Within B2GP-PLYP-D3(BJ)//ωB97X-D3(BJ), the gas-phase dissociative ionization e⁻ + GaMe3(OH2) → GaMe2(OH2)⁺ + CH3 + 2 e⁻ (remark: not checked against measurements) is found to have a thermochemical threshold at 0 K of 8.27 eV.

Within HSE06 hybrid DFT, a Si vacancy with added 2 H near the interface of SiO2 on the polar faces of 4H-SiC (3.2 Å into the 4H-SiC from interface 1, the Si face, (0001), of 4H-SiC against SiO2) (remark: one site in one model; not checked against measurements) is found to have an Eb relative to 2 free H atoms (positive if bound), at fixed charge q = -1 of 8.41 eV, an Eb relative to 2 free H atoms (positive if bound), at fixed charge q = -2 of 8.49 eV and a binding energy (positive if bound) relative to 2 free H atoms (Fermi level at the CBM of 4H-SiC) of 8.11 eV.

Interstitial B in hexagonal La2O3 in P-3m1 was studied in r2SCAN meta-GGA, where its distance between B and its nearest neighbor O in the +3 charge state equals 1.38 Å, its distance between B and its nearest neighbor O in the -1 charge state equals 1.36 Å and its distance between B and its nearest neighbor O in the -3 charge state equals 1.42 Å.

the intermediate in the aqueous cleavage of the Si-O bond of Si(CH2SiH3)(OH)2-OSiH3 (a cluster model of a low-k film or a silane's monolayer) by F⁻ (3 further explicit waters, etchant at 1 mol/L, associative path; at this point: adduct) was studied in B3LYP-D4/C-PCM, where its Si–O(leaving group) distance equals 1.758 Å, its Si-F bond length (entering group) equals 1.788 Å and its angle of the new bond relative to the bond to the leaving group equals 174 °.

Within LDA on PBEsol geometries, randomly placed Si atoms on Ru sites in Ru in P63/mmc (12.0 per 100 lattice sites) is found to have a DOS at EF of 0.84 states/(eV atom).

Within transition-state theory on optB88-vdW//r²SCAN+rVV10, the reaction Ru(tmm)(CO)3 → Ru(tmm)(CO)2* + CO* (Ru(tmm)(CO)3 = tricarbonyl(trimethylenemethane)ruthenium) at a full inhibitor layer of pivalic acid (bound by tBuCOOH → C5H9O2* + ½ H2; 3.4 per nm²), less one molecule per cell, on Cu(111) (clean surface) (1.48 nm² cell, gas at 10 Pa) (remark: not checked against measurements; an unconfirmed saddle; the inhibitors move aside, over an unknown barrier; with estimated vibrations) is found to have an Arrhenius activation energy Ea with the adsorbed state as initial state, T = 250 °C of 0.49 eV, a log10 of the first-order rate constant for reaction of the adsorbed species, in s⁻¹, at 250 °C of 8.4, a common logarithm of the rate coefficient for the reverse process (per second) at 250 °C of 5.9 and a log10 of the one-way (forward) rate per site in s⁻¹ at 250 °C, with no reverse reaction of -0.1.

Within r²SCAN on PBEsol geometries, randomly placed Si atoms on Ni sites in Ni2Si in Pnma (6.2 per 100 lattice sites, or 9% of the Ni sites) is found to have a DOS at EF of 0.38 states/(eV atom).

Within HSE06 on r²SCAN geometries, an In atom (bonded to 5 O; 2.89 Å from the defect) at interstitial H (charge -1; as a hydroxyl; nearest metals Ga at 2.4 Å, In at 2.6 Å, Zn at 2.7 Å, In at 2.7 Å and In at 2.9 Å) in amorphous In-Ga-Zn-O (In:Ga:Zn = 3:1:2) (remark: such values missed their lab check, which had only other elements; a learned potential made the glass; metals trap two of the electrons, and in HSE06 such forms are almost never as stable as charge +1; includes a lasting rearrangement of the glass) is found to have a ¹¹⁵In NQCC (C_Q) of -218 MHz.

Within optB88-vdW//rev-vdW-DF2, the dissociation of adsorbed CH2 into adsorbed CH and H on I-precovered Ir(111) (5.8 I atoms per nm²) (1.03 nm² cell) (remark: the same calculation in rev-vdW-DF2 missed its lab check on clean surfaces' barriers; the saddle is mainly another motion than the bond's breaking; the clean surface's value is doubtful) is found to have a ΔEa,app (covered − clean), with gas-phase reference states of 0.45 eV.

Within r2SCAN meta-GGA, an In atom (bonded to 6 O; 3.94 Å from the defect) at an O vacancy (charge 0; the missing O was bonded to 3 In and 1 Zn; nearest metals In at 1.7 Å, Zn at 1.7 Å, In at 2.3 Å, In at 2.6 Å and Ga at 3.6 Å) in amorphous InGaZnO4 (remark: not checked against measurements; a learned potential made the glass; with the core hole its sign may differ) is found to have an initial-state In 1s core-level binding energy shift relative to the In average in the defect-free film of 0.02 eV and an initial-state ΔBE(In 1s) vs. the same atom without the defect of -0.03 eV.

the gas-phase reaction BiI → Bi + I was studied in ωB97M(2)//PBE0-D3(BJ) (remark: not checked against measurements; spin-orbit coupling is treated only roughly), where its BDE at 298 K equals 196.7 kJ mol⁻¹.

the gas-phase dissociative ionization e⁻ + Ru(C2Me2)(CO)3 → Ru(C2Me2)(CO)2⁺ (rearranged) + CO + 2 e⁻ (C2Me2: 2-butyne) was studied in r²SCAN-D4//ωB97X-D3(BJ) (remark: not checked against measurements), where its thermochemical threshold at 0 K equals 9.08 eV.